Computed values

When Ti3W [No. 225] is calculated with r2SCAN, the crystal density is 8.23 g/cm^3, the formation energy ΔE_cp relative to the most competing phases is 81 meV/atom, the cohesive energy E_c is 5.45 eV/atom and the D(E_F) is 1.38 per eV per atom.
When MgGe [No. 62] is calculated with r2SCAN, the crystal density is 4.04 g/cm^3, the cohesive energy E_c is 2.93 eV/atom and the D(E_F) is 0.198 per eV per atom.
When Ta2Zn3Al14Ge [I4/mmm] is calculated with r2SCAN, the crystal density is 5.33 g/cm^3, the formation energy ΔE_cp relative to the most competing phases is 69 meV/atom, the cohesive energy E_c is 3.80 eV/atom and the D(E_F) is 0.25 per eV per atom.
When V2O3 (R-3c) is measured, the density is 4.87 g/cm³ (293 K) and the cohesive energy is 6.21 eV per atom (heats of formation). When V2O3 [No. 60] is calculated with r2SCAN, the crystal density is 5.15 g/cm^3, the formation energy ΔE_cp relative to the most competing phases is 48 meV/atom, the cohesive energy E_c is 6.18 eV/atom and the D(E_F) is 0.31 per eV per atom.
When Ag2BiInS4 [No. 13] is calculated with r2SCAN, the crystal density is 6.52 g/cm^3 and the cohesive energy E_c is 3.17 eV/atom.
We ran r2SCAN on Pd3SnO8 [No. 14] and found that its crystal density is 7.21 g/cm^3, its formation energy ΔE_cp relative to the most competing phases is 18 meV/atom and its cohesive energy E_c is 3.98 eV/atom.
When Mn4Co8AlSi3 [Pm-3m] is calculated with r2SCAN, the crystal density is 7.58 g/cm^3, the formation energy ΔE_cp relative to the most competing phases is -3 meV/atom, the cohesive energy E_c is 4.74 eV/atom and the D(E_F) is 0.33 per eV per atom.
When Rh3Ga7 [No. 229] is calculated with r2SCAN, the crystal density is 8.00 g/cm^3, the formation energy ΔE_cp relative to the most competing phases is 90 meV/atom, the cohesive energy E_c is 4.06 eV/atom and the D(E_F) is 0.43 per eV per atom.
When Sr2AlGeO6 [No. 225] is calculated with PBEsol, the crystal density is 5.62 g/cm^3, the formation energy ΔE_cp relative to the most competing phases is 62 meV/atom and the D(E_F) is 0.42 per eV per atom.
When BaPb2F6 [No. 71] is calculated with r2SCAN+rVV10, the crystal density is 6.87 g/cm^3, the formation energy ΔE_cp relative to the most competing phases is 12 meV/atom and the cohesive energy E_c is 4.62 eV/atom.
When K2WOF6 [No. 8] is calculated with r2SCAN+U+rVV10, the crystal density is 3.61 g/cm^3 and the formation energy ΔE_cp relative to the most competing phases is 6 meV/atom.
Measurements on K2Zn(CN)4 (Fd-3m) find a density of 1.673 g/cm³ (pycnometry). We ran r2SCAN on K2Zn(CN)4 [Fd-3m] and found that its crystal density is 1.68 g/cm^3, its formation energy ΔE_cp relative to the most competing phases is 124 meV/atom and its cohesive energy E_c is 5.00 eV/atom.
When Ta3SiN4 [Pm-3m] is calculated with r2SCAN, the crystal density is 12.29 g/cm^3, the formation energy ΔE_cp relative to the most competing phases is 782 meV/atom, the cohesive energy E_c is 6.49 eV/atom and the D(E_F) is 0.37 per eV per atom.
We ran r2SCAN on RuVO4 [No. 113] and found that its crystal density is 5.97 g/cm^3, its formation energy ΔE_cp relative to the most competing phases is 21 meV/atom, its cohesive energy E_c is 5.63 eV/atom and its D(E_F) is 0.07 per eV per atom.
We ran r2SCAN+rVV10 on BiWSbO6 [Pca21] and found that its crystal density is 8.38 g/cm^3, its formation energy ΔE_cp relative to the most competing phases is 11 meV/atom and its cohesive energy E_c is 5.30 eV/atom.
We ran r2SCAN on VMn7Co4Zn2Ga2 [P-42m] and found that its crystal density is 7.68 g/cm^3, its formation energy ΔE_cp relative to the most competing phases is 102 meV/atom, its cohesive energy E_c is 3.57 eV/atom and its D(E_F) is 0.39 per eV per atom.
We ran r2SCAN on Cu4AlS5 [No. 82] and found that its crystal density is 4.13 g/cm^3, its formation energy ΔE_cp relative to the most competing phases is 7 meV/atom, its cohesive energy E_c is 3.96 eV/atom and its D(E_F) is 0.59 per eV per atom.
We ran r2SCAN on In4Se3 [No. 51] and found that its crystal density is 5.20 g/cm^3, its formation energy ΔE_cp relative to the most competing phases is 190 meV/atom, its cohesive energy E_c is 2.85 eV/atom and its D(E_F) is 0.01 per eV per atom.
We ran rev-vdW-DF2 on AgBr2 [No. 129] and found that its crystal density is 5.63 g/cm^3, its formation energy ΔE_cp relative to the most competing phases is 114 meV/atom and its D(E_F) is 0.34 per eV per atom.
We ran r2SCAN on BaMgCdBiSb [P2/m] and found that its crystal density is 5.99 g/cm^3, its formation energy ΔE_cp relative to the most competing phases is 7 meV/atom and its cohesive energy E_c is 2.69 eV/atom.
When TmHO [No. 166] is calculated with r2SCAN, the crystal density is 8.69 g/cm^3 and the formation energy ΔE_cp relative to the most competing phases is 17 meV/atom.
When Rh3Se4 [No. 12] is calculated with optB86b-vdW, the crystal density is 8.07 g/cm^3, the formation energy ΔE_cp relative to the most competing phases is 42 meV/atom and the D(E_F) is 0.61 per eV per atom.
We ran r2SCAN on (Se4S2)(Se6)2 [No. 2] and found that its crystal density is 4.18 g/cm^3, its formation energy ΔE_cp relative to the most competing phases is 33 meV/atom and its cohesive energy E_c is 2.54 eV/atom.
When HfZrO4 [No. 115] is calculated with r2SCAN, the crystal density is 8.25 g/cm^3, the formation energy ΔE_cp relative to the most competing phases is 38 meV/atom and the cohesive energy E_c is 7.64 eV/atom.